1. zinc-blende GaP (space group F-43m), Sn on P's site, charge 0, spin 1/2, about C1 symmetry, nucleus: P with 4 Ga at 2.36 to 2.38 Å, 3.82 Å from the atom with the most spin: PBEsol on HSE06 geometries (remark: the isotropic part lacks core polarization; in a test radical the isotropic part was over 25% off the all-electron value) isotropic hfcc a(³¹P) 39.0 MHz, axial hyperfine parameter b of phosphorus-31 (with A∥ = a + 2b) 20.3 MHz
2. α-Ge, V_Ge–P_Ge center, at the measured lattice, charge 0, spin 1/2, about Cs symmetry, nucleus: P with 3 Ge at 2.38 Å, part of the defect, 3.75 Å from the atom with the most spin: HSE06 (remark: probably depends on the cell's size; sensitive to the k-mesh; rough, as it's sensitive to the k-mesh; the isotropic part lacks core polarization) isotropic hfcc a(³¹P) 1.77 MHz, axial hyperfine parameter b of phosphorus-31 (with A∥ = a + 2b) 0.40 MHz
3. zinc-blende InP (space group F-43m, no. 216), P_In–N_P center, charge +1, spin 1/2, about C3v symmetry, nucleus: P with 4 In at 2.55 to 2.56 Å, 3.71 Å from the atom with the most spin, mean of 3 alike: DD-PBE0 on HSE06 geometries (remark: this charge is never the stable one; the isotropic part lacks core polarization) isotropic hfcc a(³¹P) 6.53 MHz, axial hyperfine parameter b of phosphorus-31 (with A∥ = a + 2b) 10.4 MHz